Simulation summary

| compound | symmetry | case | method | energy distance from the O vacancy's deepest charge transition level to the closer band edge with the HSE06 hybrid functional [eV] | depth of the defect donor level from the conduction band edge (HSE06 hybrid functional) [eV] |
|---|---|---|---|---|---|
| niobium oxide dichloride | C2, no. 5 | point defect Vac_O | the study of a defect in HSE06 (with r²SCAN+rVV10's lattice and size correction) | 0.79 | 0.48 |